DFT results

r²SCAN gives Rh7SnBi2Te2 (C2/m) an electrons per atom (filled shells, Te 5p) of 4.0 and a band centre from the Fermi level (filled shells, Te 5p) of -4.20 eV.
r²SCAN gives Rh4Zn3Ga (P4/mmm, No. 123) an electrons per atom (filled shells, Rh 4d) of 8.6, a band centre from the Fermi level (filled shells, Rh 4d) of -2.12 eV, an electrons per atom (filled shells, Zn 3d) of 10, a band centre from the Fermi level (filled shells, Zn 3d) of -6.82 eV, an electrons per atom (filled shells, Ga 4s) of 1.2 and a band centre from the Fermi level (filled shells, Ga 4s) of -7.20 eV.
r²SCAN predicts that Ca2RhSn8 (P4/mmm) has an electrons per atom (filled shells, Rh 4d) of 8.5, a band centre from the Fermi level (filled shells, Rh 4d) of -2.86 eV, an electrons per atom (filled shells, Sn 5s) of 1.6, a band centre from the Fermi level (filled shells, Sn 5s) of -7.07 eV, an electrons per atom (filled shells, Sn 5p) of 2.7 and a band centre from the Fermi level (filled shells, Sn 5p) of -3.17 eV.
r²SCAN gives La2Ru2In (Immm) an electrons per atom (filled shells, La 5d) of 2.1, a band centre from the Fermi level (filled shells, La 5d) of -1.97 eV, an electrons per atom (filled shells, La 4f) of 0.2, a band centre from the Fermi level (filled shells, La 4f) of -1.40 eV, an electrons per atom (filled shells, Ru 4d) of 7.4 and a band centre from the Fermi level (filled shells, Ru 4d) of -1.81 eV.
r2SCAN+U gives Tl4Mn3InF12 (Im-3m, No. 229) an electrons per atom (filled shells, In 5s) of 0.9, a band centre from the valence band top (filled shells, In 5s) of -4.46 eV, an electrons per atom (filled shells, In 5p) of 0.6, a band centre from the valence band top (filled shells, In 5p) of -7.77 eV, an electrons per atom (filled shells, F 2p) of 5.6 and a band centre from the valence band top (filled shells, F 2p) of -6.44 eV.
r²SCAN predicts that LaNiIn (P-62m) has an electrons per atom (filled shells, In 5s) of 1.2, a band centre from the Fermi level (filled shells, In 5s) of -5.59 eV, an electrons per atom (filled shells, In 5p) of 2.1 and a band centre from the Fermi level (filled shells, In 5p) of -2.22 eV.
r2SCAN+rVV10 predicts that NbNi2TeSe2 (P21/m) has an electrons per atom (filled shells, Ni 3d) of 8.8, a band centre from the Fermi level (filled shells, Ni 3d) of -1.94 eV, an electrons per atom (filled shells, Nb 4d) of 4.3, a band centre from the Fermi level (filled shells, Nb 4d) of -3.04 eV, an electrons per atom (filled shells, Te 5s) of 1.8 and a band centre from the Fermi level (filled shells, Te 5s) of -11.64 eV.
r²SCAN predicts that Y2TiPt3Si4 (P-4m2, No. 115) has an electrons per atom (filled shells, Si 3p) of 3.0 and a band centre from the Fermi level (filled shells, Si 3p) of -3.86 eV.
r2SCAN+rVV10 predicts that KHCO3 (P21/c) has an electrons per atom (filled shells, K 3p) of 6.0, a band centre from the valence band top (filled shells, K 3p) of -11.19 eV, an electrons per atom (filled shells, H 1s) of 0.4, a band centre from the valence band top (filled shells, H 1s) of -8.28 eV, an electrons per atom (filled shells, C 2p) of 1.5 and a band centre from the valence band top (filled shells, C 2p) of -5.77 eV.
r²SCAN predicts that CsCeF5 (Immm, No. 71) has an electrons per atom (filled shells, Cs 5p) of 6.0, a band centre from the valence band top (filled shells, Cs 5p) of -4.00 eV, an electrons per atom (filled shells, Ce 5d) of 1.1, a band centre from the valence band top (filled shells, Ce 5d) of -1.85 eV, an electrons per atom (filled shells, Ce 4f) of 0.8 and a band centre from the valence band top (filled shells, Ce 4f) of -0.81 eV.
r²SCAN predicts that LaYGa2 (Amm2, No. 38) has an electrons per atom (filled shells, La 5d) of 2.1, a band centre from the Fermi level (filled shells, La 5d) of -1.53 eV, an electrons per atom (filled shells, La 4f) of 0.1, a band centre from the Fermi level (filled shells, La 4f) of -1.01 eV, an electrons per atom (filled shells, Y 4d) of 1.8 and a band centre from the Fermi level (filled shells, Y 4d) of -1.51 eV.
r2SCAN+rVV10 gives C10H6Br2Cl2CuF2N2 (P2_1/c, No. 14) an electrons per atom (filled shells, Cu 3d) of 9.3, a band centre from the valence band top (filled shells, Cu 3d) of -2.42 eV, an electrons per atom (filled shells, C 2p) of 2.5, a band centre from the valence band top (filled shells, C 2p) of -5.60 eV, an electrons per atom (filled shells, N 2p) of 3.4 and a band centre from the valence band top (filled shells, N 2p) of -5.54 eV.
r2SCAN+rVV10 gives C2H5K2NO5S2 (P2_1/c, No. 14) an electrons per atom (filled shells, N 2p) of 3.8, a band centre from the valence band top (filled shells, N 2p) of -8.00 eV, an electrons per atom (filled shells, H 1s) of 0.5, a band centre from the valence band top (filled shells, H 1s) of -6.84 eV, an electrons per atom (filled shells, S 3p) of 3.0 and a band centre from the valence band top (filled shells, S 3p) of -2.06 eV.
r2SCAN+rVV10 gives MnSeS (R3m) an electrons per atom (filled shells, Mn 3d) of 5.3, a band centre from the valence band top (filled shells, Mn 3d) of -3.78 eV, an electrons per atom (filled shells, Se 4p) of 4.4, a band centre from the valence band top (filled shells, Se 4p) of -3.35 eV, an electrons per atom (filled shells, S 3p) of 4.6 and a band centre from the valence band top (filled shells, S 3p) of -3.50 eV.
r2SCAN+U+rVV10 gives α-cobaltous iodide an electrons per atom (filled shells, Co 3d) of 7.3, a band centre from the valence band top (filled shells, Co 3d) of -3.91 eV, an electrons per atom (filled shells, I 5p) of 5.4 and a band centre from the valence band top (filled shells, I 5p) of -1.98 eV.
r²SCAN gives GaCrSe3 (Pnma, No. 62) an electrons per atom (filled shells, Ga 4s) of 1.0, a band centre from the valence band top (filled shells, Ga 4s) of -7.21 eV, an electrons per atom (filled shells, Ga 4p) of 1.7, an electrons per atom (filled shells, Cr 3d) of 4.7, a band centre from the valence band top (filled shells, Cr 3d) of -1.90 eV and an electrons per atom (filled shells, Se 4p) of 4.5.
r²SCAN predicts that Hf4MnCuP2 (Pm, No. 6) has an electrons per atom (filled shells, P 3p) of 3.8 and a band centre from the Fermi level (filled shells, P 3p) of -4.64 eV.
r²SCAN predicts that YPt2Zn2 (P2_1/m, No. 11) has an electrons per atom (filled shells, Y 4d) of 2.2, a band centre from the Fermi level (filled shells, Y 4d) of -3.00 eV, an electrons per atom (filled shells, Pt 5d) of 9.2, a band centre from the Fermi level (filled shells, Pt 5d) of -3.36 eV, an electrons per atom (filled shells, Zn 3d) of 10 and a band centre from the Fermi level (filled shells, Zn 3d) of -7.35 eV.
r²SCAN predicts that Sr4PdPt2 (Cm) has an electrons per atom (filled shells, Pd 4d) of 9.7, a band centre from the Fermi level (filled shells, Pd 4d) of -2.39 eV, an electrons per atom (filled shells, Pt 5d) of 9.5 and a band centre from the Fermi level (filled shells, Pt 5d) of -2.56 eV.
r²SCAN gives LiIn2GaF6 (Fm-3m) an electrons per atom (filled shells, Ga 4p) of 0.6, a band centre from the valence band top (filled shells, Ga 4p) of -6.05 eV, an electrons per atom (filled shells, F 2p) of 5.6 and a band centre from the valence band top (filled shells, F 2p) of -4.62 eV.
r²SCAN predicts that Fe3NiAs4 (Pm, No. 6) has an electrons per atom (filled shells, Fe 3d) of 6.9, a band centre from the Fermi level (filled shells, Fe 3d) of -2.66 eV, an electrons per atom (filled shells, Ni 3d) of 8.8, a band centre from the Fermi level (filled shells, Ni 3d) of -2.61 eV, an electrons per atom (filled shells, As 4s) of 1.7 and a band centre from the Fermi level (filled shells, As 4s) of -12.09 eV.
r2SCAN+U gives Mg14CoFeO16 (P4/mmm, No. 123) an electrons per atom (filled shells, Co 3d) of 7.2, a band centre from the valence band top (filled shells, Co 3d) of -3.45 eV, an electrons per atom (filled shells, Fe 3d) of 6.2, a band centre from the valence band top (filled shells, Fe 3d) of -3.36 eV, an electrons per atom (filled shells, O 2p) of 5.5 and a band centre from the valence band top (filled shells, O 2p) of -3.87 eV.
r²SCAN gives Fe8Ge2B3 (Pmmn, No. 59) an electrons per atom (filled shells, B 2p) of 2.8 and a band centre from the Fermi level (filled shells, B 2p) of -5.31 eV.
r²SCAN predicts that CaLaPdAg (F-43m, No. 216) has an electrons per atom (filled shells, La 5d) of 2.5, a band centre from the Fermi level (filled shells, La 5d) of -1.80 eV, an electrons per atom (filled shells, La 4f) of 0.1, a band centre from the Fermi level (filled shells, La 4f) of -2.15 eV, an electrons per atom (filled shells, Pd 4d) of 9.4 and a band centre from the Fermi level (filled shells, Pd 4d) of -2.86 eV.
r²SCAN gives Zr3Pd2Zn7 (R-3m, No. 166) an electrons per atom (filled shells, Zr 4d) of 3.4, a band centre from the Fermi level (filled shells, Zr 4d) of -1.68 eV, an electrons per atom (filled shells, Pd 4d) of 9.4, a band centre from the Fermi level (filled shells, Pd 4d) of -3.29 eV, an electrons per atom (filled shells, Zn 3d) of 10 and a band centre from the Fermi level (filled shells, Zn 3d) of -7.40 eV.
r²SCAN gives HfZr2Rh2CuAl3 (Amm2, No. 38) an electrons per atom (filled shells, Cu 3d) of 9.7, a band centre from the Fermi level (filled shells, Cu 3d) of -4.10 eV, an electrons per atom (filled shells, Al 3p) of 2.4 and a band centre from the Fermi level (filled shells, Al 3p) of -3.05 eV.
r2SCAN+rVV10 gives Pb2US4 (Pbam, No. 55) an electrons per atom (filled shells, Pb 6s) of 1.9, a band centre from the valence band top (filled shells, Pb 6s) of -7.58 eV, an electrons per atom (filled shells, Pb 6p) of 1.4, an electrons per atom (filled shells, U 6d) of 2.3, an electrons per atom (filled shells, U 5f) of 2.9 and a band centre from the valence band top (filled shells, U 5f) of -0.83 eV.
r²SCAN predicts that VMn2Fe5 (I4/mmm, No. 139) has an electrons per atom (filled shells, V 3d) of 3.9, a band centre from the Fermi level (filled shells, V 3d) of -2.48 eV, an electrons per atom (filled shells, Mn 3d) of 5.8, a band centre from the Fermi level (filled shells, Mn 3d) of -1.80 eV, an electrons per atom (filled shells, Fe 3d) of 6.8 and a band centre from the Fermi level (filled shells, Fe 3d) of -2.38 eV.
r2SCAN+rVV10 gives CrTeSe4 (C2/m, No. 12) an electrons per atom (filled shells, Cr 3d) of 4.8, a band centre from the Fermi level (filled shells, Cr 3d) of -2.25 eV, an electrons per atom (filled shells, Te 5s) of 1.9, a band centre from the Fermi level (filled shells, Te 5s) of -12.20 eV, an electrons per atom (filled shells, Te 5p) of 3.2 and an electrons per atom (filled shells, Se 4p) of 4.4.
r²SCAN gives HfRhGa (P-62m) an electrons per atom (filled shells, Ga 4p) of 2.3 and a band centre from the Fermi level (filled shells, Ga 4p) of -3.03 eV.
r2SCAN+rVV10 predicts that Tl2USb2S6 (P-1, No. 2) has an electrons per atom (filled shells, Sb 5s) of 1.8, a band centre from the valence band top (filled shells, Sb 5s) of -8.53 eV, an electrons per atom (filled shells, Sb 5p) of 2.3, an electrons per atom (filled shells, S 3p) of 4.5 and a band centre from the valence band top (filled shells, S 3p) of -2.84 eV.
r²SCAN gives Sc2RuGa2 (C2/m) an electrons per atom (filled shells, Ga 4p) of 2.4 and a band centre from the Fermi level (filled shells, Ga 4p) of -2.56 eV.